DFT results

compound, symmetry, case, method, remark, result
cubic Mn7Ge, Fm-3m, -, GGA-PBEsol, doubtful, average volume per atom 11.1 A^3/atom
hexagonal ordered Hf0.5Zr0.5CuGa, P-6m2, -, r2SCAN+SOC, -, electronic DOS in a window of about ±0.4 eV centered on the Fermi energy 0.622 states/eV per atom
trigonal MgLuNi2P2, P-3m1, at the lattice parameters of MgLaNi2P2, HSE, -, computed bandgap 0.00 eV
orthorhombic Pd4AuCuSn2, Pmmm, (001)-plane biaxial strain: -1.5%, r²SCAN, -, average volume per atom 16.0 A^3/atom